Calculated properties

Compound	Symmetry	System	Theory	Remark	Smallest-magnitude principal value of the ¹¹⁵In hyperfine tensor [MHz]	A(¹¹⁵In) principal value (second largest in magnitude) [MHz]	A(¹¹⁵In) principal value (largest in magnitude) [MHz]
c-In2O3	-	substitutional vanadium impurity at the indium site, charge +1, spin 1/2, on the In site with 6 O at a mean 2.19 Å, about C2 symmetry, nucleus: In with 6 O at 2.13 to 2.26 Å, 3.35 Å from the atom with the most spin, mean of 2 alike	hybrid DFT (HSE06)	the isotropic part lacks core polarization	98.2	98.2	106
Ga1 In1 O4 Zn1	P2/m	lithium–magnesium complex (Li_Zn–Mg_Zn), Ga and Zn ordered in rows, charge +1, spin 1, about Cs symmetry, nucleus: In with 6 O at 2.15 to 2.26 Å, 3.1 Å from the atom with the most spin, mean of 2 alike	hybrid DFT (HSE06)	the isotropic part lacks core polarization	-13.6	-14.0	-14.9